Calculated properties

PET-OMAD-S (machine-learned potential) gives Pt$_{3}$Au$_{2}$Ag (space group Amm2, No. 38) a bulk modulus B$_{0}$ of 213 GPa.
GGA-PBE gives Co$_{3}$Au (space group Pm$\bar{3}$m, No. 221) a bulk modulus B$_{0}$ of 186 GPa.
PET-MAD-S 1.6+D3(BJ) (machine-learned potential) predicts that BiSbSeTe2 (space group C2/m) has a bulk modulus B$_{0}$ of 25 GPa.
CHGNet 0.3.0 (machine-learned potential) predicts that FeNiHfTiO$_{6}$ (space group R3, No. 146) has a bulk modulus B$_{0}$ of 129 GPa.
MEAM (force field) gives MnFeNi$_{2}$ (space group P4/mmm, No. 123) a bulk modulus B$_{0}$ of 169 GPa.
PET-OMAD-S (machine-learned potential) predicts that Pt4GeSi (space group C2/m) has a bulk modulus B$_{0}$ of 203 GPa.
GGA-PBE gives SiGe3N4O2 (space group P1) a bulk modulus B$_{0}$ of 91 GPa.
PET-OMat-S+D3(BJ) (machine-learned potential) predicts that Sn$_{3}$S$_{2}$Se$_{4}$ (space group R3, No. 146) has a bulk modulus B$_{0}$ of 34 GPa.
PET-OMAD-S (machine-learned potential) predicts that SbVTe4 (space group Pmn21) has a bulk modulus B$_{0}$ of 26 GPa.
MACE-MPA-0 (machine-learned potential) predicts that MgZnCd$_{2}$O$_{4}$ (space group Cmc2$_{1}$, No. 36) has a bulk modulus B$_{0}$ of 102 GPa.
GGA-PBEsol gives Sc2AlN3 (space group P21/m) a bulk modulus B$_{0}$ of 222 GPa.
GGA-PBEsol gives ScCu$_{2}$N$_{2}$I (space group P$\bar{6}$m2, No. 187) a bulk modulus B$_{0}$ of 111 GPa.